First-principles data

When H interstitial defect in amorphous InGaZnO4, cooling rate = 270 K/ps (168-atom sample no. 6, Fermi level at the conduction band minimum, against ½H2) is calculated with HSE06 hybrid DFT (remark: a learned potential made the glass; not checked against measurements), the E_form (q = +1, most stable site) is -1.21 eV and the energy of formation at the most favourable site (charge -1, only the hydride included at -1) is 0.73 eV.